DFT results

* PbTiO3 [P4mm], +3.6% biaxial strain in the (100) plane: GW (G0W0 from PBE) theoretical band gap 3.16 eV
* Al2 Cd1 O6 Sn1 [P-3m1]: LDA (VWN) theoretical band gap 0.00 eV
* AlNbO4 [Cmmm], +3% uniaxial strain along [001], other dimensions held: GW (G0W0 from PBE) theoretical band gap 3.12 eV
* Cd1 K4 P2 [R-3m], uniaxially strained by +1.6% along [11-20]: HSE06@PBE theoretical band gap 1.43 eV
* S3 Te1 W2 [P3m1], uniaxially strained by -2.4% along [1-100]: PBE+D3(BJ) theoretical band gap 0.62 eV
* Cs2HfTiBr6 [P-3m1]: GGA-PBEsol theoretical band gap 0.00 eV
* In3 N1 Sb2 [Immm], pressurized to 3 GPa: PBE+D3(BJ) theoretical band gap 0.00 eV
* Br1 Cl1 N2 Zr2 [Pmm2], (001) plane strained biaxially by +1.6%, remaining dimensions unchanged: HSE06@PBE theoretical band gap 2.98 eV
* Bi1 K1 Li6 O6 [R-3m], uniaxially strained by +0.5% along [1-100]: GGA-PBEsol theoretical band gap 1.51 eV
* Ge3 Se4 Sn1, nanosheet, biaxial strain ε_∥ = +1.6%: rSCAN (remark: doubtful: it relaxed to a cell whose proportions differ from the given one's by over 8%) theoretical band gap 1.80 eV
* Ge2SeTe [R-3m], at 0.5 GPa: GGA-PBE theoretical band gap 0.27 eV
* O4 Si1 Sn1 [Pmn2_1], ε_biax = +0.5% in the (001) plane: PBE+D3 theoretical band gap 1.67 eV
* Ba3 O9 Ti2 Zr1 [Amm2]: HSE06+D3(BJ)-ATM theoretical band gap 3.62 eV
* Si1 Sn3 [P3m1], ε_biax = -2% in the (0001) plane: GGA-PBE theoretical band gap 0.00 eV
* TiSn3S7Se [P3m1]: HSE06 hybrid DFT theoretical band gap 0.78 eV
* magnesium metasilicate ilmenite, ε_biax = +3% in the (0001) plane: GW (G0W0 from PBE) theoretical band gap 7.78 eV; vs measured: unstrained MgSiO3 (enstatite, Pbca): band gap = 8.8 eV (300 K, normal-incidence specular reflectance)
* Bi1 Sb3 Se3 Te3, nanosheet, uniaxially strained in-plane by +3%, normal to a shortest lattice vector: DFT-LDA theoretical band gap 0.56 eV
* ScAlN2 [P4/mmm], at 6 GPa: GW (G0W0 from PBE) theoretical band gap 1.69 eV
* As5 B2 Ga2 In1 [I-4m2]: PBE0 theoretical band gap 1.63 eV
* H1 P1 Zn2 [P-6m2], pressurized to 6 GPa: GGA-PBEsol theoretical band gap 0.00 eV
* Mo5 Nb1 [Cmmm]: r2SCAN meta-GGA theoretical band gap 0.00 eV
* Ge1 O8 Ti1 Zr2 [Cm], pressurized to 10 GPa: B3LYP theoretical band gap 5.24 eV
* Au1 Sb1 Se2 [P4mm]: HSEsol theoretical band gap 0.00 eV
* CdZnS2 [P-6m2], on the lattice of HgZnS2: GGA-PBEsol theoretical band gap 0.89 eV
* Ge1 Pb2 [Fm-3m]: GGA-PBEsol theoretical band gap 0.00 eV
* Au1 Li1 O1 [I4/mmm], in the LiAgO lattice: HSE06 hybrid DFT theoretical band gap 1.99 eV
* Ta2O5 (tantalum pentoxide) [Cmmm]: HSE06@PBE theoretical band gap 3.97 eV; vs measured: Ta2O5 (phase not stated): band gap = 3.9 eV
* AlNbTe4 [I222], +4.5% shear strain between [010] and [001]: optB88-vdW theoretical band gap 0.46 eV
* B6N5As [Cm], at 8 GPa: HSE06@PBE theoretical band gap 1.32 eV
* AuIn8Sb [C222]: rSCAN theoretical band gap 0.00 eV
* Bi2 O10 Sb1 Ta1 [P4mm]: WC (remark: doubtful: it relaxed to a cell whose proportions differ from the given one's by over 8%) theoretical band gap 0.00 eV
* β-cesium chloride, uniaxially strained by +1% along [110]: GGA-PBEsol theoretical band gap 4.89 eV; vs measured: unstrained CsCl (Pm-3m): band gap = 8.1 eV